Calculated properties

formula, symmetry, functional, remark, isotropic aggregate V_S [km/s], θ_D from the mean sound velocity [K]
Ac4Cu4O4Se3S, I4mm, MACE-MPA-0 (machine-learned potential), -, 2.006, 247.0
FePd4, I4/m, r2SCAN, -, 2.217, 304.9
H4Hg2N2BrCl, Pmm2, rev-vdW-DF2, -, 1.302, 173.3
Hf3Sc3Ru4Ga2, I4/mmm, PET-OMAD-S (machine-learned potential), -, 2.708, 350.4
Ni7Cu2, P-31m, PBEsol, -, 3.166, 480.5
RuCo2NiRh2Al6, Pmm2, MACE-MPA-0 (machine-learned potential), -, 3.846, 545.8
YMn3Al2Ga2O12, C2/m, SevenNet-0 (machine-learned potential), not the ground state, 4.223, 651.1
CaTaNbRu3, I4/mmm, HSE06, -, 3.030, 388.7
TaMo3Rh2Co2, Fmm2, PET-OMat-S (machine-learned potential), -, 2.783, 384.1
W3NbMo2Pt2, I2_12_12_1, PET-OMAD-S (machine-learned potential), -, 2.206, 296.5
Cs4CuAgAs2, C2/m, r2SCAN, -, 1.081, 109.5
HfTa4C3N, Cm, PET-OMAD-S (machine-learned potential), -, 2.996, 433.2
Ca4CuNi, Pmn2_1, PET-OMat-S (machine-learned potential), -, 2.187, 235.5
Li2Ga2SeTe3, C2, r2SCAN, -, 1.861, 203.0
CdHg3SSe3, Amm2, MACE-MPA-0 (machine-learned potential), -, 1.351, 145.9
FePt4Pd, P4/mmm, PBEsol, -, 2.112, 290.8
SrCaMg8Ge6, I4/mmm, MACE-MPA-0 (machine-learned potential), -, 2.740, 321.2
Zr3GaSe, Cmcm, PBEsol, -, 2.223, 272.4
Fr2Se3, Cmc2_1, PBEsol, -, 1.025, 101.3
Ti4CoIr3Ge4, Pm, PET-OMat-S (machine-learned potential), -, 2.553, 344.8
AlGaSSe2, Cc, r2SCAN, -, 2.397, 272.8
La5PbSiO12, C2, r2SCAN, -, 2.834, 380.0
Mg2Zn3SSe4, Imm2, PBEsol, -, 2.288, 268.4
Ba4SrPbCa2Se6S2, P1, PET-MAD-S 1.6 (machine-learned potential), -, 2.396, 251.1